| Compound | Space group | Functional | Energy above the ground-state hull [meV per atom] | Energy of cohesion [eV per atom] | Crystallographic density Dx [g/cm3] | Formation energy with SOC [eV per atom] |
|---|---|---|---|---|---|---|
| Cs2Cu2HfS4 | C2/m | r2SCAN meta-GGA | 35 | 4.30 | 5.55 | -1.258 |